DFT results

1. Sn2GeSi3N8 in R3m: HSE06 computed max. energy gap near E_F 2.875 eV, computed gap between the highest occupied and lowest unoccupied levels 2.875 eV
2. CaHfSb2 in R-3m: revTPSS density of states N(E) averaged over approximately E_F ± 0.4 eV 0.252 states/eV per atom
3. Ag2SiSTe2 in Cmc21: PET-MAD-S 1.6 (machine-learned potential) Debye characteristic temperature from elastic data 172.5 K
4. NbNiAs (0 0 1) surface in Pnma, film 10.8 angstroms in thickness: PBEsol surface energy per unit area 2.0 J/m²
5. Nb4V2Mo3 (11-20) surface in P-3m1, film 6.7 angstroms in thickness: HSE06 (remark: doubtful) density of states N(E) averaged over approximately E_F ± 0.2 eV 0.937 states/eV per atom
6. PtNi2B in Cmcm: PET-OMat-S (machine-learned potential) bulk modulus K 221 GPa
7. Al5P3As2 in C2, neutral As vacancy, 30-atom cell: r2SCAN+D3(BJ)-ATM computed max. energy gap near E_F 0.923 eV, computed gap between the highest occupied and lowest unoccupied levels 0.510 eV
8. W2CrTeO12 in P1, neutral O vacancy (site 10 of 12), 32-atom cell: GW (G0W0 from r2SCAN) computed max. energy gap near E_F 3.108 eV, computed gap between the highest occupied and lowest unoccupied levels 3.108 eV